second intermediate in the aqueous cleavage of the Si-Si bond of SiH2(OH)-Si(OH)3 (a cluster model of silicon) by water, 3 further explicit waters, in pure water, associative path; at this point: with the bond broken and a new group on the center
functional: ωB97M-V/SMD//B3LYP-D4
IAO partial charge of the central Si: 1.38 e
IAO-derived partial atomic charge on the Si being displaced: 0.85 e

Si–Si bond scission by HF2⁻ in water for the silicon model cluster Si(SiH3)F2–SiH3, 3 further explicit waters, etchant at 1 mol/L, associative path
functional: ωB97M-V/SMD//B3LYP-D4
remark: this method missed its lab check; in ωB97M-V/SMD it lies below a neighboring minimum, so is no barrier from that side
Gibbs free energy of the fourth transition state (2 H transfers) relative to the separated reactants at 25 °C: 18.8 kJ mol⁻¹

a-HfO2 slab with 6.7 surface OH per nm², tetrakis(ethylmethylamido)hafnium adsorbed on a full inhibitor layer of acetic acid (bound by AcOH + OH* → C2H3O2* + H2O; 6.7 per nm²), less one molecule per cell,, 1.19 nm² cell
functional: r²SCAN+rVV10
remark: crowded by its periodic images; one patch of a glass that a learned potential made
nearest-neighbour distance from the molecule's Hf to inhibitor O: 2.29 Å
z-position of the precursor Hf relative to the top heavy atom of the undisturbed layer: 1.5 Å
net charge of the adsorbed molecule by Bader charge analysis: -0.01 e

TiSi2(001) (Strukturbericht C54, clean surface), surface Ti atom (bonded to H and 8 Si; level with the adsorbate-free surface's top heavy atom) beside adsorbed atomic H, coverage 0.64 per nm²
functional: r²SCAN on r²SCAN+rVV10 geometries
remark: the thin slab distorts; the surface is metastable, as it has a lower form
Bader charge on Ti in the ground state: 1.25 e
final-state partial charge on Ti from Bader analysis, including the charge of the core hole: 0.85 e